Calculated properties

* amorphous InGaZnO4, O atom (bonded to 1 In, 1 Ga and 1 Zn; to 1 In, 1 Ga and 2 Zn without the defect; 1.86 Å from the defect) at interstitial H (charge -1; as a hydroxyl; nearest metals Ga at 2.2 Å, Zn at 2.4 Å, Ga at 2.4 Å, In at 2.9 Å and Ga at 3.0 Å): LAK on r2SCAN geometries (remark: such values missed their lab check; a learned potential made the glass; metals trap two of the electrons, and in HSE06 such forms are almost never as stable as charge +1; includes a lasting rearrangement of the glass) ¹⁷O quadrupole coupling constant (C_Q) 4.23 MHz